DFT results

orthorhombic Al2PtRh in Cmmm by DFT-PBEsol -> lowest zone-center optical phonon frequency (negative if imaginary) 39.52 cm^-1
tetragonal NbO6Pb2Sc in P4/mmm by DFT-HSE06 -> lowest zone-center optical phonon frequency (negative if imaginary) -229.8 cm^-1
KBa2ReO6 in Fm-3m by vdW-DF3-opt2 -> lowest zone-center optical phonon frequency (negative if imaginary) -156.2 cm^-1
Cd3HgS3Te in P3m1 by PET-OMAD-S (machine-learned potential) -> lowest zone-center optical phonon frequency (negative if imaginary) 23.12 cm^-1
rhombohedral ordered InAs0.75Sb0.25 in R3m, under biaxial strain of -1.5% in the (0001) plane, other dimensions fixed by DFT-PBEsol -> lowest zone-center optical phonon frequency (negative if imaginary) 27.63 cm^-1
orthorhombic ordered Ga0.75In0.25As0.5Sb0.5 in Pmm2 by DFT-r2SCAN -> lowest zone-center optical phonon frequency (negative if imaginary) 44.58 cm^-1
rhombohedral ordered Cd0.2Zn0.8S0.6Se0.4 in R3m by DFT-r2SCAN -> lowest zone-center optical phonon frequency (negative if imaginary) 32.41 cm^-1, lattice thermal conductivity perpendicular to the c axis at room temperature 7.437 W/mK
trigonal CsF6HgY in P312, uniaxial strain ∥ [0001]: +1% by DFT-PBEsol -> lowest zone-center optical phonon frequency (negative if imaginary) 50.82 cm^-1, average high-frequency dielectric constant 2.198, long-wavelength index of refraction (isotropic average) 1.483, optical birefringence (extraordinary minus ordinary) -0.083
triclinic Au2BaSeSiTe3 in P1, uniaxial strain ∥ [100]: -0.8% by DFT-r2SCAN -> lowest zone-center optical phonon frequency (negative if imaginary) 20.56 cm^-1
trigonal Br6LaNaSr in P3 by DFT-HSE06 -> lowest zone-center optical phonon frequency (negative if imaginary) 52.53 cm^-1
tetragonal Bi2Cs2MgSr in P-4m2 by DFT-r2SCAN -> lowest zone-center optical phonon frequency (negative if imaginary) 38.01 cm^-1
PtRhB2 in I-4m2 by DFT-PBEsol -> lowest zone-center optical phonon frequency (negative if imaginary) 118.0 cm^-1
tetragonal HfPd6Zn in P4/mmm, (001) plane strained biaxially by -0.75% by DFT-r2SCAN -> lowest zone-center optical phonon frequency (negative if imaginary) 97.04 cm^-1
ZnSe in P3m1, on the lattice of ZnS by CHGNet 0.3.0+D3(BJ) (machine-learned potential) -> lowest zone-center optical phonon frequency (negative if imaginary) -39.76 cm^-1
tetrataenite (FeNi), applied [001]–[100] shear of +1.2% by DFT-HSE06 (remark: doubtful: it relaxed to a cell whose proportions differ from the given one's by over 8%) -> lowest zone-center optical phonon frequency (negative if imaginary) 218.5 cm^-1
CuCd2GaS4 in I-4 by PET-MAD-S 1.6 (machine-learned potential) -> lowest zone-center optical phonon frequency (negative if imaginary) 60.91 cm^-1
rhombohedral ordered Ga0.4Al0.6P in R3m, P = 4 GPa by DFT-r2SCAN -> lowest zone-center optical phonon frequency (negative if imaginary) 67.33 cm^-1, average high-frequency dielectric constant 8.015, long-wavelength index of refraction (isotropic average) 2.831, optical birefringence (extraordinary minus ordinary) -0.015
monoclinic In2N4ScY in C2/m, (001) plane strained biaxially by -1.2% by DFT-r2SCAN -> lowest zone-center optical phonon frequency (negative if imaginary) 122.1 cm^-1, average high-frequency dielectric constant 7.988, long-wavelength index of refraction (isotropic average) 2.826
cubic CuMo2Ru in Fm-3m by DFT (LDA) -> lowest zone-center optical phonon frequency (negative if imaginary) -122.0 cm^-1
Ti6CSb2 in P-62m by DFT-PBEsol -> lowest zone-center optical phonon frequency (negative if imaginary) 105.0 cm^-1
rhombohedral CGaZr2 in R-3m by PET-MAD-S 1.6 (machine-learned potential) -> lowest zone-center optical phonon frequency (negative if imaginary) 108.4 cm^-1
orthorhombic Ir5Ta3 in Amm2 by PET-MAD-S 1.6 (machine-learned potential) -> lowest zone-center optical phonon frequency (negative if imaginary) 72.28 cm^-1
tetragonal CuGeTi2 in P4/mmm by DFT-r2SCAN -> lowest zone-center optical phonon frequency (negative if imaginary) 118.6 cm^-1
orthorhombic ordered PbMgS0.5TeSe0.5 in Amm2 by DFT-r2SCAN -> lowest zone-center optical phonon frequency (negative if imaginary) -43.38 cm^-1
MgCd3Se4 in Pmm2 by DFT-r2SCAN -> lowest zone-center optical phonon frequency (negative if imaginary) 39.46 cm^-1, average high-frequency dielectric constant 5.776, long-wavelength index of refraction (isotropic average) 2.403
rhombohedral BeS4TeZn4 in R3m, uniaxial strain ∥ [11-20]: -1.2% by DFT-PBEsol -> lowest zone-center optical phonon frequency (negative if imaginary) 34.17 cm^-1
Hf2CO in P4/mmm by DFT-HSE06 -> lowest zone-center optical phonon frequency (negative if imaginary) 137.6 cm^-1
trigonal ordered Mg0.25Cd0.75S0.25Te0.75 in P3m1 by DFT-PBEsol -> lowest zone-center optical phonon frequency (negative if imaginary) 23.19 cm^-1
trigonal C3Mo2Nb3Ta in P3m1 by PET-MAD-S 1.6 (machine-learned potential) -> lowest zone-center optical phonon frequency (negative if imaginary) 39.27 cm^-1
BaFeRhP2 in I-4m2, +1% uniaxial strain along [001], other dimensions held by PET-OMat-S (machine-learned potential) -> lowest zone-center optical phonon frequency (negative if imaginary) 80.62 cm^-1
tetragonal AsLa2NbO8 in I-4m2 by DFT-r2SCAN -> lowest zone-center optical phonon frequency (negative if imaginary) 81.80 cm^-1, average high-frequency dielectric constant 3.564, long-wavelength index of refraction (isotropic average) 1.888, optical birefringence (extraordinary minus ordinary) 0.150
monoclinic PtSi4TiZr2 in Pm by PET-OMat-S (machine-learned potential) -> lowest zone-center optical phonon frequency (negative if imaginary) 80.86 cm^-1